formula; space group; functional; remark; result
Si4Ti2WZr; Pm; PET-OMAD-S (machine-learned potential); -; "arithmetic mean of the Voigt and Reuss shear moduli 103.5 GPa; VRH Young's modulus 255.7 GPa; νH 0.236; polycrystalline longitudinal elastic wave velocity vl 6.688 km/s; isotropic aggregate VS 3.933 km/s; θD from elastic constants 526.3 K"
Hf4P; Pm-3m; MACE-MPA-0 (machine-learned potential); -; "arithmetic mean of the Voigt and Reuss shear moduli 55.97 GPa; VRH Young's modulus 148.2 GPa; c11 282.4 GPa; c12 69.69 GPa; c44 35.33 GPa; νH 0.324"
PdPtZn10; C2/m; PET-OMAD-S (machine-learned potential); -; "arithmetic mean of the Voigt and Reuss shear moduli 41.57 GPa; VRH Young's modulus 111.7 GPa; ω_max(Γ) of the simulation cell 221.3 cm-1; mixing enthalpy with respect to Cmmm PdZn5 and Cmmm PtZn5 -1.329 meV/atom; νH 0.343; polycrystalline longitudinal elastic wave velocity vl 4.257 km/s"
NaRbSe; P4/nmm; PET-OMat-S (machine-learned potential); -; "arithmetic mean of the Voigt and Reuss shear moduli 10.30 GPa; VRH Young's modulus 26.04 GPa; c11 34.95 GPa; c12 6.67 GPa; c13 13.44 GPa; c33 28.53 GPa"
AsPSe8Y2; C2; SevenNet-0+D3(BJ) (machine-learned potential); doubtful: it relaxed to a cell whose proportions differ from the given one's by over 8%; "arithmetic mean of the Voigt and Reuss shear moduli 9.16 GPa; VRH Young's modulus 25.31 GPa; νH 0.381; polycrystalline longitudinal elastic wave velocity vl 3.118 km/s; isotropic aggregate VS 1.367 km/s; θD from elastic constants 155.4 K"
F3O4SbSn3; R3; SevenNet-0 (machine-learned potential); -; "arithmetic mean of the Voigt and Reuss shear moduli 7.69 GPa; VRH Young's modulus 17.43 GPa; c11 10.59 GPa; c12 0.49 GPa; c13 1.99 GPa; c33 64.35 GPa"
Al2PdV; P4/mmm; PET-MAD-S 1.6 (machine-learned potential); -; "arithmetic mean of the Voigt and Reuss shear moduli 69.56 GPa; VRH Young's modulus 180.4 GPa; c11 226.9 GPa; c12 105.7 GPa; c13 123.4 GPa; c33 178.0 GPa"
BGa5InP7; R3m; PET-OMAD-S (machine-learned potential); -; "arithmetic mean of the Voigt and Reuss shear moduli 44.10 GPa; VRH Young's modulus 112.0 GPa; c11 139.2 GPa; c12 53.10 GPa; c13 41.85 GPa; c33 178.9 GPa"
ordered AlAs0.5Sb0.5; Pmm2; PET-OMAD-S (machine-learned potential); -; "arithmetic mean of the Voigt and Reuss shear moduli 30.72 GPa; VRH Young's modulus 78.21 GPa; νH 0.273; estimated Vickers hardness (empirical correlation) 4.639 GPa; polycrystalline longitudinal elastic wave velocity vl 4.942 km/s; isotropic aggregate VS 2.762 km/s"
CaRh2Sn2Sr; Imma; SevenNet-l3i5 (machine-learned potential); -; "arithmetic mean of the Voigt and Reuss shear moduli 11.00 GPa; VRH Young's modulus 29.44 GPa; ω_max(Γ) of the simulation cell 195.4 cm-1; mixing enthalpy with respect to P4/nmm SrRhSn and P4/nmm CaRhSn 0.953 meV/atom; νH 0.338; polycrystalline longitudinal elastic wave velocity vl 2.746 km/s"
MoNi3; Pmmm; PET-OMat-S (machine-learned potential); -; "arithmetic mean of the Voigt and Reuss shear moduli 93.94 GPa; VRH Young's modulus 245.8 GPa; νH 0.308; polycrystalline longitudinal elastic wave velocity vl 5.980 km/s; isotropic aggregate VS 3.149 km/s; θD from elastic constants 458.9 K"
AlInLi2S3Se; P1; DFT-PBEsol; -; "arithmetic mean of the Voigt and Reuss shear moduli 17.74 GPa; VRH Young's modulus 46.55 GPa; ω_max(Γ) of the simulation cell 426.7 cm-1; mixing enthalpy with respect to C2 Li2Al2SeS3 and C2 Li2In2SeS3 -0.838 meV/atom; νH 0.312; polycrystalline longitudinal elastic wave velocity vl 4.534 km/s"
Hg2MgS5Zn2; Imm2; PET-OMAD-S (machine-learned potential); -; "arithmetic mean of the Voigt and Reuss shear moduli 20.81 GPa; VRH Young's modulus 56.36 GPa; νH 0.354; polycrystalline longitudinal elastic wave velocity vl 4.142 km/s; isotropic aggregate VS 1.969 km/s; θD from elastic constants 234.8 K"
SrCaMo2O8; I-4; DFT-PBEsol; -; "arithmetic mean of the Voigt and Reuss shear moduli 34.50 GPa; VRH Young's modulus 89.88 GPa; ω_max(Γ) of the simulation cell 886.4 cm-1; mixing enthalpy with respect to I41/a CaMoO4 and I41/a SrMoO4 7.241 meV/atom; νH 0.302; polycrystalline longitudinal elastic wave velocity vl 5.167 km/s"
S2Sn; Fd-3m; DFT-r2SCAN; -; "arithmetic mean of the Voigt and Reuss shear moduli 29.82 GPa; VRH Young's modulus 73.32 GPa; c11 72.15 GPa; c12 31.70 GPa; c44 38.68 GPa"
Ti2CB; P-3m1; SevenNet-0 (machine-learned potential); -; "arithmetic mean of the Voigt and Reuss shear moduli 120.8 GPa; VRH Young's modulus 309.6 GPa; c11 376.1 GPa; c12 122.0 GPa; c13 194.2 GPa; c33 364.7 GPa"